1. initially bare TiN(100), then modified (N replaced by 2 O: 1.4 per nm²), recoil ejection of TiO from the surface, kick along the outward normal to the group TiO as a whole, which has 4 Ti-N and 1 Ti-O bonds to the surface and whose Ti lies 1.65 Å below the highest atom, 0.71 nm² cell at 0 K, one trajectory after a recoil of 7.51 eV: r2SCAN molecular dynamics TiO kinetic energy perpendicular to the surface at 170.93 fs 0.26 eV